Computed values

full-Heusler GaNbNi2(110) surface by RPBE => DFT (RPBE) adsorption energy for C* 0.89 eV
silver indium gallium selenide Ag3InGa2Se6 (space group I-4), (110) facet by RPBE (remark: relaxed again to a volume 10% larger than its try's) => DFT (RPBE) adsorption energy for C* 4.76 eV
barium bismuth oxide Ba5Bi3O (space group I4/mcm), (100) facet by RPBE (remark: relaxed again to a volume 8% larger than its try's) => DFT (RPBE) adsorption energy for C* 4.34 eV
beta-MoGe2(001) surface, slab: large by RPBE => DFT (RPBE) adsorption energy for C* 2.29 eV, DFT (RPBE) adsorption energy for O* 0.72 eV, RPBE adsorption energy difference E_ads(C) − E_ads(O) 1.58 eV
Gd-In compound GdIn (space group P4/mmm), (110) facet by RPBE => DFT (RPBE) adsorption energy for C* 2.08 eV
chalcopyrite-type SnZnSb2(110) surface by RPBE => DFT (RPBE) adsorption energy for C* 4.30 eV
Sm-Pt-Ga compound SmPtGa4 (space group Cmcm), (112) facet by RPBE => DFT (RPBE) adsorption energy for C* 2.79 eV
hafnium aluminum carbide Hf2Al4C5 (space group R-3m), (0001) facet by RPBE => DFT (RPBE) adsorption energy for C* 3.82 eV
K-Cu-Sn compound KCuSn3 (space group I4mm) by RPBE (remark: +3.80 eV on another face) => DFT (RPBE) adsorption energy for C* 4.07 eV
magnesium zinc nitride Mg3ZnN (space group Pm-3m), (100) facet by RPBE => DFT (RPBE) adsorption energy for C* 2.83 eV
Be4Te3Se(102) surface (space group I-42m) by RPBE => DFT (RPBE) adsorption energy for C* 4.39 eV
nickel platinum germanide Ni5Pt6Ge (space group Immm), (123) facet, slab: large by RPBE => DFT (RPBE) adsorption energy for C* 2.13 eV
MgPt4Ag (space group Cmmm), (131) surface by RPBE => DFT (RPBE) adsorption energy for C* 2.24 eV
Ta-Nb-W compound TaNb2W8 (space group C2/m) by RPBE (remark: +0.51 eV and +0.89 eV on other faces) => DFT (RPBE) adsorption energy for C* 0.52 eV
Sr-Pd compound SrPd5 (space group P6/mmm) by RPBE => DFT (RPBE) adsorption energy for C* 2.00 eV
vasilite (Pd16S7), (211) facet, slab: large by RPBE => DFT (RPBE) adsorption energy for C* 2.34 eV, DFT (RPBE) adsorption energy for O* 1.31 eV, RPBE adsorption energy difference E_ads(C) − E_ads(O) 1.023 eV
HgAg2SiTe3Se(010) surface (space group Cm) by RPBE (remark: relaxed again to an a axis 7% longer than its try's) => DFT (RPBE) adsorption energy for C* 4.30 eV
strontium niobium oxide SrNb4O6 (space group P4/mmm), (001) facet by RPBE => DFT (RPBE) adsorption energy for C* 5.42 eV
Ni-Pt-Zn compound NiPt2Zn (space group Cmmm), (021) facet, slab: large by RPBE => DFT (RPBE) adsorption energy for C* 2.07 eV, RPBE adsorption energy of CO -1.48 eV, C adsorption energy minus CO adsorption energy (RPBE) 3.56 eV
Mn-Co compound Mn8Co (space group I4/mmm), (001) facet, slab: large by RPBE => DFT (RPBE) adsorption energy for C* 0.55 eV, DFT (RPBE) adsorption energy for O* -1.11 eV, RPBE adsorption energy difference E_ads(C) − E_ads(O) 1.66 eV
niobium oxide Nb4O5 (space group P42/nmc), (201) facet by RPBE => DFT (RPBE) adsorption energy for C* 0.23 eV
Co-Ni-Ga compound CoNiGa2 (space group P4/mmm), (102) facet by RPBE => DFT (RPBE) adsorption energy for C* 2.431 eV, RPBE adsorption energy of CH3 1.14 eV, C adsorption energy minus CH3 adsorption energy (RPBE) 1.29 eV
Zr2TcCo (space group Fm-3m), (110) surface by RPBE => DFT (RPBE) adsorption energy for C* 0.83 eV, RPBE adsorption energy of CH3 0.09 eV, C adsorption energy minus CH3 adsorption energy (RPBE) 0.74 eV
alpha′-Ga2S3(010) surface (space group Cc) by RPBE (remark: relaxed again to a volume 10% larger than its try's) => DFT (RPBE) adsorption energy for C* 4.20 eV